Simulation summary

| Formula | Symmetry | Method | Result |
|---|---|---|---|
| Y3Mg3AuAl2 | P-62m | r²SCAN | Drude plasma frequency 3.03 eV; rms band velocity at the Fermi level 4.54 ×10⁵ m/s; resistivity–mean free path product (ρλ) 26.2 ×10⁻¹⁶ Ω m²; lowest Drude plasma frequency 1.83 eV; maximum Drude plasma frequency 4.57 eV; ρλ product along the best axis 11.4 ×10⁻¹⁶ Ω m² |
| TiPtAuZn | F-43m | r²SCAN | Drude plasma frequency 5.14 eV; rms band velocity at the Fermi level 4.89 ×10⁵ m/s; resistivity–mean free path product (ρλ) 9.42 ×10⁻¹⁶ Ω m² |
| CuAm3GeS7 | P63 | r²SCAN | Drude plasma frequency 0.27 eV; rms band velocity at the Fermi level 0.46 ×10⁵ m/s; resistivity–mean free path product (ρλ) 372 ×10⁻¹⁶ Ω m²; lowest Drude plasma frequency 0.20 eV; maximum Drude plasma frequency 0.37 eV; ρλ product along the best axis 219 ×10⁻¹⁶ Ω m² |
| RuIr | Pmma | r²SCAN | Drude plasma frequency 8.12 eV; rms band velocity at the Fermi level 6.41 ×10⁵ m/s; resistivity–mean free path product (ρλ) 5.11 ×10⁻¹⁶ Ω m²; lowest Drude plasma frequency 7.87 eV; maximum Drude plasma frequency 8.39 eV; ρλ product along the best axis 4.74 ×10⁻¹⁶ Ω m² |
| Ba2PtAu6Bi | C2/m | r²SCAN | Drude plasma frequency 2.81 eV; rms band velocity at the Fermi level 4.94 ×10⁵ m/s; resistivity–mean free path product (ρλ) 33.8 ×10⁻¹⁶ Ω m²; lowest Drude plasma frequency 2.32 eV; maximum Drude plasma frequency 3.08 eV; ρλ product along the best axis 28.8 ×10⁻¹⁶ Ω m² |
| La2Ag3Zn4Ga | P-4m2 | r²SCAN | Drude plasma frequency 3.88 eV; rms band velocity at the Fermi level 4.12 ×10⁵ m/s; resistivity–mean free path product (ρλ) 14.5 ×10⁻¹⁶ Ω m²; lowest Drude plasma frequency 2.33 eV; maximum Drude plasma frequency 4.46 eV; ρλ product along the best axis 11.2 ×10⁻¹⁶ Ω m² |
| LuAg6O8Cl | Fm-3m | r²SCAN | Drude plasma frequency 2.13 eV; rms band velocity at the Fermi level 2.14 ×10⁵ m/s; resistivity–mean free path product (ρλ) 24.2 ×10⁻¹⁶ Ω m² |
| Sr2Pd6Si | R-3m | r²SCAN | Drude plasma frequency 3.38 eV; rms band velocity at the Fermi level 6.04 ×10⁵ m/s; resistivity–mean free path product (ρλ) 28.0 ×10⁻¹⁶ Ω m²; lowest Drude plasma frequency 3.32 eV; maximum Drude plasma frequency 3.50 eV; ρλ product along the best axis 26.7 ×10⁻¹⁶ Ω m² |